formula, case, method, remark, core-level Hf 4f7/2 binding-energy shift (relative to the substrate's own line) [eV]
amorphous HfO₂ surface at a coverage of 6.7 F atoms per nm², "surface Hf atom (bonded to 5 O and F, and to O of the adsorbate; 3.3 Å below the adsorbate-free surface's top heavy atom) beside reacted HCOOH (split into CHO2 (on Hf) and H (on O)), coverage 0.84 × 10¹⁴ cm⁻²", PBEsol ΔSCF on r2SCAN+rVV10 geometries, "its lab check passed, but had no case like this; one small patch, and a learned potential made the glass; the surface is metastable, as it has a lower form; other products may be lower; less sure for a transition metal in a compound", 0.60